DFT results

With PBE0-D3(BJ), we obtain for the gas-phase reaction SnCl3(SH) → SnCl3 + SH a d_reactant(Sn-S), leaving ligand of 2.366 Å, a total WMBO to the leaving ligand of 0.94, a relaxed force constant of the cleaved bond, before cleavage of 213 N/m, a q_Bader(leaving ligand) in the reactant of -0.34 e and a vertical bond dissociation energy, electronic energy only of 284 kJ/mol.